First-principles data

MACE-MPA-0 (machine-learned potential) run on ordered Hf0.5Ti0.5O2 (P21212, No. 18), (010) facet, 7.6 Å film finished: E_surf = 1.11 J m⁻²
EAM (force field) run on B2 W0.5Mo0.5, (110) facet, 6.7 Å film finished: E_surf = 2.39 J m⁻²
LDA run on B11 TiCu, (001) facet, 11.8 Å film (remark: doubtful: it includes the strain energy of another functional's geometry) finished: E_surf = 2.84 J m⁻²
PBEsol run on Lu-Pd-In compound Lu2Pd2In (P4/mbm, No. 127), (100) facet, 11.3 Å film finished: E_surf = 1.47 J m⁻²
r2SCAN run on Ga2SbBi (R3m, No. 160), (11-20) facet, 6.7 Å film finished: E_surf = 0.49 J m⁻²
LAK run on marcasite-type osmium diphosphide, (010) facet, 8.8 Å film (remark: doubtful: it includes the strain energy of another functional's geometry) finished: E_surf = 1.68 J m⁻²
PBEsol run on TiBrCl (P4/nmm, No. 129), (100) facet, 4.6 Å film (remark: doubtful: it includes the strain energy of another functional's geometry) finished: E_surf = 0.28 J m⁻²
PBEsol run on corundum-type indium sulphide, (0001) facet, 8.9 Å film (remark: doubtful: it includes the strain energy of another functional's geometry) finished: E_surf = 0.10 J m⁻²
revPBE run on cadmium(II) telluride, (110) facet, 9.2 Å film (remark: doubtful: it includes the strain energy of another functional's geometry) finished: E_surf = 0.11 J m⁻²
rigid-ion Morse (force field) run on cuprite (dicopper oxide), (111) facet, 12.4 Å film finished: E_surf = 0.73 J m⁻²
PBEsol+U run on titanium orthosilicate (Cmmm, No. 65), (100) facet, 9.4 Å film (remark: doubtful: it includes the strain energy of another functional's geometry) finished: E_surf = 1.00 J m⁻²
PET-OMAD-S+D3(BJ) (machine-learned potential) run on Ga5P2As3 (Imm2), (100) surface, 3.9 Å film finished: E_surf = 0.88 J m⁻²
PBEsol+U run on NiO (Fm-3m), (001) surface, 6.1 Å film (remark: doubtful: it includes the strain energy of another functional's geometry) finished: E_surf = 0.39 J m⁻²
PBEsol run on WP2 (C2/m), (110) surface, 5.8 Å film finished: E_surf = 1.60 J m⁻²
PBE+D3(BJ) run on CuBiOTe (P4/nmm, No. 129), (100) facet, 8.0 Å film (remark: doubtful: it includes the strain energy of another functional's geometry) finished: E_surf = 0.68 J m⁻²
WC run on CuYOS (R3m, No. 160), (11-20) facet, 11.4 Å film (remark: doubtful: it includes the strain energy of another functional's geometry) finished: E_surf = 0.96 J m⁻²
MACE-MPA-0+D3(BJ) (machine-learned potential) run on lithium metagermanate (Cmc21, No. 36), (100) facet, 9.6 Å film finished: E_surf = 0.89 J m⁻²
CHGNet 0.3.0 (machine-learned potential) run on ordered PbS0.5Se0.5 (R-3m, No. 166), (11-20) facet, 10.6 Å film finished: E_surf = 0.17 J m⁻²
r2SCAN run on CdHgZn2S4 (cadmium mercury zinc sulfide) (Cm, No. 8), (010) facet, 9.9 Å film (remark: doubtful: it includes the strain energy of another functional's geometry) finished: E_surf = 0.31 J m⁻²
EAM (force field) run on Fe-Co-Ni compound Fe2CoNi (Cmcm, No. 63), (001) facet, 6.1 Å film finished: E_surf = 1.67 J m⁻²
PBE run on Sn-Bi compound SnBi (Cmce, No. 64), (001) facet, 6.5 Å film (remark: doubtful: it includes the strain energy of another functional's geometry) finished: E_surf = 0.34 J m⁻²
PET-OMAD-S (machine-learned potential) run on MoB (I41/amd), (110) surface, 4.4 Å film finished: E_surf = 2.94 J m⁻²
PET-OMat-S (machine-learned potential) run on chromium monoboride (Cmcm, No. 63), (001) facet, 5.8 Å film finished: E_surf = 3.88 J m⁻²
MACE-MPA-0 (machine-learned potential) run on NiCu3 (R-3m), (11-20) surface, 3.7 Å film finished: E_surf = 1.74 J m⁻²